DFT-LDA run on chalcopyrite Ga0.5Al0.5P finished: volume per atom = 20.1 Å^3/atom
GFN1-xTB (tight binding) run on InGa5As6 (space group P3m1) finished: volume per atom = 24.2 Å^3/atom
r2SCAN meta-GGA run on LaZr2Ir2 (space group I4/mmm), at 1 GPa finished: volume per atom = 22.7 Å^3/atom
r2SCAN meta-GGA run on Mo6AlSi (space group Pm-3) finished: volume per atom = 14.8 Å^3/atom
WC run on ordered Zn0.25Hg0.75Te (space group P-43m) finished: volume per atom = 33.0 Å^3/atom
r2SCAN meta-GGA run on HfTa3CN3 (space group Amm2) finished: volume per atom = 11.1 Å^3/atom
BEEF-vdW run on Cs2TiF4Cl2 (space group C2/m), at 3 GPa finished: volume per atom = 22.0 Å^3/atom
rVV10 run on Pt3S4Se2 (space group P3m1) finished: volume per atom = 20.0 Å^3/atom
DFT (PBEsol) run on CaYPt2 (space group P4/mmm), -1.5% uniaxial strain along [001] finished: volume per atom = 20.4 Å^3/atom
DFT (PBEsol) run on Ag2GeSiS4 (space group Fmm2) finished: volume per atom = 20.7 Å^3/atom
PET-OMAD-S (machine-learned potential) run on ordered Ga0.5Al0.5Sb (space group P3m1) finished: volume per atom = 28.8 Å^3/atom
DFT-LDA run on In3Ga2AlP6 (space group P-4m2) finished: volume per atom = 22.2 Å^3/atom
DFT (PBEsol) run on Nb2C (space group P-3m1), -2.4% uniaxial strain along [0001] finished: volume per atom = 13.6 Å^3/atom
HSE06+D3(BJ) run on ordered W0.75Mo0.25S1.25Se0.75 (space group P3m1), -0.8% uniaxial strain along [11-20] finished: volume per atom = 17.4 Å^3/atom
r2SCAN meta-GGA run on In2Al2N3As (space group Cmm2) finished: volume per atom = 15.4 Å^3/atom
vdW-DF-cx run on ordered Rb0.5K1.5NaAs (space group P3m1) finished: volume per atom = 32.9 Å^3/atom